tetragonal KLi<sub>2</sub>SbSe<sub>4</sub> (I-42m, tetragonal) | r²SCAN | atomic volume: 27.5 Å^3/atom
cubic AlRhY<sub>4</sub> (F-43m, cubic), substitutional Ag impurity at the Rh site (Ag<sub>Rh</sub>), 1 in 4 | HSE06 | density of states N(E) averaged over approximately E<sub>F</sub> ± 0.4 eV: 0.677 states/eV per atom
monoclinic AgAuO<sub>4</sub>Sr<sub>2</sub> (C2/m, monoclinic), neutral F interstitial (F<sub>i</sub>), 24-atom cell | MS0 (remark: doubtful: the moment doesn't fit the electron count, so bands are partly filled on this k-mesh) | total spin moment per cell: 0.630 Bohr magnetons | highest spin moment of any atom: 0.087 Bohr magnetons
orthorhombic CuK<sub>2</sub>S<sub>4</sub>V (Fddd, orthorhombic), substitutional Cl impurity at the S site (Cl<sub>S</sub>), 1 in 16 | r2SCAN+rVV10 | calculated E<sub>LUMO</sub> − E<sub>HOMO</sub>: 0.478 eV
thortveitite-type O<sub>7</sub>Sc<sub>2</sub>Si<sub>2</sub>, substitutional Bi impurity at the Si site (Bi<sub>Si</sub>), 1 in 8 | TM (remark: doubtful: it includes the strain energy of another functional's geometry) | ΔE<sub>sub</sub>: 7.88 eV
monoclinic Li<sub>2</sub>NiO<sub>3</sub> (C2/m, monoclinic), substitutional Pt impurity at the Ni site (Pt<sub>Ni</sub>), 1 in 8 | HSE06 | calculated widest DOS gap near the Fermi level E<sub>F</sub>: 2.419 eV | calculated E<sub>LUMO</sub> − E<sub>HOMO</sub>: 2.419 eV
Nb3VN4 (P3m1) | r²SCAN | density of states N(E) averaged over approximately E<sub>F</sub> ± 0.2 eV: 0.374 states/eV per atom
tetragonal BCCuY (P4/nmm, tetragonal) | HSE06 | density of states N(E) averaged over approximately E<sub>F</sub> ± 0.4 eV: 0.206 states/eV per atom
rhombohedral Cu<sub>2</sub>PdSn<sub>4</sub> (R-3m, rhombohedral) | rMS-RPBEl (remark: doubtful: it includes the strain energy of another functional's geometry) | formation enthalpy: -0.19 eV per atom
cubic BNi<sub>2</sub>(110) surface (Fm-3m, cubic), 8.5 Å film | LDA | density of states N(E) averaged over approximately E<sub>F</sub> ± 0.2 eV: 0.405 states/eV per atom
TiPdGe (P-62m) | HISS+SOC | density of states N(E) averaged over approximately E<sub>F</sub> ± 0.4 eV: 0.302 states/eV per atom
trigonal IrLaSr (P3m1, trigonal), substitutional Gd impurity at the La site (Gd<sub>La</sub>), 1 in 9 | HSEsol | density of states N(E) averaged over approximately E<sub>F</sub> ± 0.4 eV: 0.392 states/eV per atom | electron spin polarization in an energy window around E<sub>F</sub>: 2.15 % | total spin moment per cell: 7.269 Bohr magnetons | highest spin moment of any atom: 7.051 Bohr magnetons
CoPt5 (Amm2), neutral O interstitial, 36-atom cell | HSE06 | highest spin moment of any atom: 2.517 Bohr magnetons
tetragonal Au<sub>2</sub>Cu (I4/mmm, tetragonal), substitutional Ag impurity at the Au site (Ag<sub>Au</sub>), 1 in 18 | r²SCAN | cell parameter a: 2.915 Å | unit-cell edge length c: 10.97 Å | average of the 12 shortest interatomic distances from the doping site: 2.844 Å | ΔV<sub>atom</sub>/V<sub>atom</sub>: -0.046 %
triclinic Co<sub>5</sub>Ni<sub>5</sub>Rh (P1, triclinic) | PBEsol (remark: doubtful) | magnetic moment: 1.12 μB/atom
wadsleyite (Mg<sub>2</sub>O<sub>4</sub>Si), substitutional Bi impurity at the Si site (Bi<sub>Si</sub>), 1 in 4 | r2SCAN-L (remark: doubtful: it includes the strain energy of another functional's geometry) | ΔE<sub>sub</sub>: 6.90 eV